First-principles data

[DFT (r2SCAN)] amorphous InGaZnO4 of low density (5.53 g/cm³), O atom (bonded to 4 In; 3.12 Å from the defect) at interstitial H (charge -1; as H on metal; nearest metals Zn at 1.7 Å, In at 1.9 Å, Zn at 3.0 Å, Ga at 3.3 Å and Ga at 3.5 Å) (remark: such values missed their lab check; a learned potential made the glass; usually not the lowest form at this charge): quadrupole coupling C_Q of ¹⁷O = 3.10 MHz, field-gradient asymmetry η = 0.49